{"compound": "Ga2SbAs", "space_group": "Imm2, #44", "method": "MACE-MPA-0 (machine-learned potential)", "remark": "doubtful: a label or description may not fit the structure that was computed", "energy of formation [eV/atom]": -0.15}
{"compound": "Pd2BiTe", "space_group": "P-6m2, #187", "method": "r2SCAN+SOC", "remark": "doubtful: it includes the strain energy of another functional's geometry", "energy of formation [eV/atom]": -0.32}
{"compound": "BaYBi", "space_group": "I4/mmm, #139", "method": "PET-MAD-S 1.6 (machine-learned potential)", "energy of formation [eV/atom]": -0.90}
{"compound": "C2H5N3O3", "space_group": "Cc", "method": "OFR2", "remark": "doubtful: it includes the strain energy of another functional's geometry", "energy of formation [eV/atom]": -0.41}
{"compound": "Mn6CoPtNi4", "space_group": "Amm2", "method": "DFT-PBEsol", "energy of formation [eV/atom]": 0.01}
{"compound": "L12 Pt3Ge", "space_group": "Pm-3m", "method": "rVV10", "energy of formation [eV/atom]": -0.18}
{"compound": "ScZr2As", "space_group": "Cmcm, #63", "method": "hybrid DFT (HSE06)", "energy of formation [eV/atom]": -0.83}
{"compound": "Co2WGe3", "space_group": "P-4m2, #115", "method": "DFT (r2SCAN)", "energy of formation [eV/atom]": -0.06}
{"compound": "Li2Lu2Pd2PbSi", "space_group": "R3m", "method": "PET-OMat-S (machine-learned potential)", "energy of formation [eV/atom]": -0.64}
{"compound": "BaCa3Se4", "space_group": "Imma, #74", "method": "PBEsol+D3", "remark": "doubtful: it includes the strain energy of another functional's geometry", "energy of formation [eV/atom]": -2.13}
{"compound": "Ti2CrCN2", "space_group": "Fmm2, #42", "method": "DFT-PBEsol", "energy of formation [eV/atom]": -1.17}
{"compound": "Mo5Ni6Al", "space_group": "Immm", "method": "MACE-MPA-0 (machine-learned potential)", "energy of formation [eV/atom]": -0.05}
{"compound": "Cd3HfRh8", "space_group": "P3m1, #156", "method": "DFT (LDA)", "remark": "doubtful: it includes the strain energy of another functional's geometry", "energy of formation [eV/atom]": -0.16}
{"compound": "CuSbS", "space_group": "Pmn2_1, #31", "method": "DFT-PBEsol", "energy of formation [eV/atom]": -0.15}
{"compound": "LiIn2F6", "space_group": "P321, #150", "method": "PBEsol+D3(BJ)", "remark": "doubtful: it includes the strain energy of another functional's geometry", "energy of formation [eV/atom]": -2.41}
{"compound": "Pb2AlNbO6", "space_group": "Fm-3m", "method": "BEEF-vdW", "energy of formation [eV/atom]": -2.22}
{"compound": "V2PdAu", "space_group": "P4/mmm, #123", "method": "DFT (LDA)", "energy of formation [eV/atom]": -0.12}
{"compound": "SeO2Cl2", "space_group": "Fdd2", "method": "SevenNet-l3i5+D3(BJ) (machine-learned potential)", "remark": "doubtful: it relaxed to a cell whose proportions differ from the given one's by over 8%", "energy of formation [eV/atom]": -0.37}
{"compound": "PtNi6AgAl8", "space_group": "Cmmm", "method": "PET-OMat-S (machine-learned potential)", "energy of formation [eV/atom]": -0.61}
{"compound": "Tl4C2Te5Se", "space_group": "C2", "method": "DFT-PBEsol", "energy of formation [eV/atom]": 0.31}
{"compound": "Ta2IrCo3Ni2", "space_group": "Cmmm", "method": "DFT-PBEsol", "energy of formation [eV/atom]": -0.38}
{"compound": "AgC2N3", "space_group": "Cmcm, #63", "method": "DFT (LDA)", "energy of formation [eV/atom]": 0.34}
{"compound": "PbHg2SSe2", "space_group": "P3m1, #156", "method": "PET-OMat-S (machine-learned potential)", "energy of formation [eV/atom]": -0.18}
{"compound": "BaTi2AlO6", "space_group": "Cm", "method": "DFT-PBEsol", "energy of formation [eV/atom]": -2.95}
{"compound": "Ti2Ni4ZnAl", "space_group": "P-3m1, #164", "method": "DFT-PBEsol", "energy of formation [eV/atom]": -0.46}
{"compound": "Ga4Al3N3As4", "space_group": "Imm2, #44", "method": "DFT (LDA)", "remark": "doubtful: it includes the strain energy of another functional's geometry", "energy of formation [eV/atom]": -0.48}
{"compound": "TiIr7", "space_group": "Fm-3m", "method": "PET-OMat-S (machine-learned potential)", "energy of formation [eV/atom]": -0.37}
{"compound": "Ca5Ga4Pb", "space_group": "P4/mmm, #123", "method": "DFT (r2SCAN)", "energy of formation [eV/atom]": -0.51}
{"compound": "K2MoBr5I", "space_group": "I4mm", "method": "DFT (LDA)", "remark": "doubtful: it includes the strain energy of another functional's geometry", "energy of formation [eV/atom]": -1.53}
{"compound": "TaNb3As2Bi2", "space_group": "Cm, #8", "method": "PET-MAD-S 1.6 (machine-learned potential)", "energy of formation [eV/atom]": -0.22}
{"compound": "MnGa2Al6", "space_group": "P-62c, #190", "method": "hybrid DFT (HSE06)", "remark": "doubtful: it includes the strain energy of another functional's geometry", "energy of formation [eV/atom]": 0.20}
{"compound": "V6PdGa", "space_group": "Pm-3, #200", "method": "LAK", "remark": "doubtful: it includes the strain energy of another functional's geometry", "energy of formation [eV/atom]": -0.13}